Calculations on Sc₃AlIn₂N₆ (Pmm2) with SevenNet-l3i5 (machine-learned potential) (remark: doubtful: the cell and its end members may not have kept one structure) yield a formation energy referenced to the Pmm2 phases of ScInN₂ and ScAlN₂ of 46.95 meV atom⁻¹.